| crystal | symmetry | method | Cr atomic magnetic moment μ(Cr) [μB] |
|---|---|---|---|
| intermetallic V$_3$CrMn$_4$ | No. 123 | r²SCAN | -2.97 |